Computed values

SiO₂(0001) α-quartz surface bearing 9.7 F atoms per square nanometre, after each of 4.2 O atoms per square nanometre was swapped for 2 F atoms, removal of one surface atom as SiF4(g), periodic surface cell, 1.44 nm² in area by rev-vdW-DF2//r²SCAN+rVV10 (remark: not checked against measurements; an upper bound) -> removal energy of the most easily removed site found, with surface species providing any ligands 1.50 eV
Cl-exchanged Ge(100)-(2×1):H (one H per dimer atom) with 6.3 H per nm² converted to Cl, removal of one surface atom as GeCl4(g), periodic surface cell, 1.28 nm² in area by rev-vdW-DF2//r²SCAN+rVV10 (remark: not checked against measurements; an upper bound) -> removal energy of the most easily removed site found, with surface species providing any ligands 3.66 eV
TiSi₂(C54)(001), rearranged from the bare surface, at 7.7 adsorbed I per nm², removal of one surface atom as TiI2(g), periodic surface cell, 1.57 nm² in area by RPBE//r²SCAN+rVV10 (remark: not checked against measurements; a rebuilt layer, which a real surface needn't reach; an upper bound) -> removal energy of the most easily removed site found, with surface species providing any ligands 1.41 eV
initially unpassivated tungsten (100) surface with fluorine adsorbed to an areal density of 20.0 atoms/nm², removal of one surface atom as WF4(g), periodic surface cell, 0.80 nm² in area by rev-vdW-DF2//r²SCAN+rVV10 (remark: not checked against measurements; a rebuilt layer, which a real surface needn't reach; an upper bound; r2SCAN+rVV10's magnetism here may be an artefact) -> removal energy of the most easily removed site found, with surface species providing any ligands 2.35 eV
originally bare rutile-type GeO₂(110) slab with 5.6 O nm⁻² removed and 2 Cl added in place of each, removal of one surface atom as GeCl4(g), periodic surface cell, 1.07 nm² in area by HSE06//r²SCAN+rVV10 (remark: not checked against measurements; a rebuilt layer, which a real surface needn't reach; an upper bound; sensitive to the slab's thickness) -> removal energy of the most easily removed site found, with surface species providing any ligands 0.14 eV
hydroxylated monoclinic ZrO₂(001) surface bearing 7.5 bridging OH/nm², after 7.5 OH/nm² were substituted by Cl, removal of one surface atom as ZrCl4(g), periodic surface cell, 1.07 nm² in area by HSE06//r²SCAN+rVV10 (remark: not checked against measurements; an upper bound) -> removal energy of the most easily removed site found, with surface species providing any ligands 1.21 eV
diamond(100)-(2×1), with one H on each dimer atom, after replacing 11.9 H per nm² by Br, removal of one surface atom as CBr2(g), periodic surface cell, 1.01 nm² in area by HSE06//r²SCAN+rVV10 (remark: not checked against measurements; a rebuilt layer, which a real surface needn't reach; an upper bound) -> removal energy of the most easily removed site found, with surface species providing any ligands 5.53 eV
initially unpassivated gold (100) surface with hydrogen adsorbed to an areal density of 0.7 atoms/nm², removal of one surface atom as Au(g), periodic surface cell, 1.34 nm² in area by RPBE//r²SCAN+rVV10 (remark: not checked against measurements; an upper bound) -> removal energy of the most easily removed site found, with surface species providing any ligands 2.90 eV
initially bare Nb(110), after adsorbing 9.8 I per nm², removal of one surface atom as NbI(g), 0.92 nm² cell by r²SCAN+rVV10 (remark: not checked against measurements; a rebuilt layer, which a real surface needn't reach; an upper bound) -> removal energy of the most easily removed site found, with surface species providing any ligands 5.65 eV
originally adsorbate-free Si(111) in the (2×2) adatom/rest-atom reconstruction, with 7.8 Br nm⁻² added by adsorption, removal of one surface atom as SiBr2(g), periodic surface cell, 1.53 nm² in area by RPBE//r²SCAN+rVV10 (remark: not checked against measurements; a rebuilt layer, which a real surface needn't reach; an upper bound) -> removal energy of the most easily removed site found, with surface species providing any ligands 2.17 eV
initially bare Ru(10-10), after adsorbing 26.2 H per nm², removal of one surface atom as RuH2(g), 0.92 nm² cell by rev-vdW-DF2//r²SCAN+rVV10 (remark: not checked against measurements; an upper bound; its electronic state is in doubt; r2SCAN+rVV10's magnetism here may be an artefact) -> removal energy of the most easily removed site found, with surface species providing any ligands 6.55 eV
ZrN(100) surface carrying 4.8 adsorbed iodine atoms per nm², with no adsorbates beforehand, removal of one surface atom as ZrI(g), periodic surface cell, 0.84 nm² in area by rev-vdW-DF2//r²SCAN+rVV10 (remark: not checked against measurements; an upper bound) -> removal energy of the most easily removed site found, with surface species providing any ligands 8.86 eV
initially unpassivated iridium (100) surface with sulfur adsorbed to an areal density of 10.2 atoms/nm², removal of one surface atom as Ir(g), periodic surface cell, 1.18 nm² in area by r²SCAN+rVV10 (remark: not checked against measurements; an upper bound) -> removal energy of the most easily removed site found, with surface species providing any ligands 8.49 eV
GaN(0001) surface precovered with 3/4 ML NH₂ and 1/4 ML NH₃ atop Ga, with 5.7 HCl per nm² then adsorbed, removal of one surface atom as GaCl3(g), periodic surface cell, 1.05 nm² in area by r²SCAN+rVV10 (remark: not checked against measurements; a rebuilt layer, which a real surface needn't reach; an upper bound; the polar slab has an unscreened field) -> removal energy of the most easily removed site found, with surface species providing any ligands 3.99 eV
initially clean α-Al₂O₃(11̄02) surface after adsorption of 4.1 HBr molecules per nm², removal of one surface atom as AlBr3(g), periodic surface cell, 1.22 nm² in area by r²SCAN+rVV10 (remark: not checked against measurements; an upper bound) -> removal energy of the most easily removed site found, with surface species providing any ligands 6.46 eV
GaAs(110) surface carrying 8.9 adsorbed oxygen atoms per nm², with no adsorbates beforehand, removal of one surface atom as AsO(g), periodic surface cell, 1.35 nm² in area by RPBE//r²SCAN+rVV10 (remark: not checked against measurements; a rebuilt layer, which a real surface needn't reach; an upper bound) -> removal energy of the most easily removed site found, with surface species providing any ligands 3.43 eV